DFT results

- Bi2Sb2Se3Te3, 2D form: DFT (PBEsol) (remark: doubtful) electron affinity (EA) 4.89 eV
- rhombohedral Bi5Sb3 (space group R3m): r2SCAN+rVV10 C44 20.37 GPa, Poisson's ratio (Voigt–Reuss–Hill average) 0.272, polycrystalline longitudinal elastic wave velocity v_l 2.731 km/s, transverse elastic wave velocity in the polycrystal 1.528 km/s, θ_D^el 156.5 K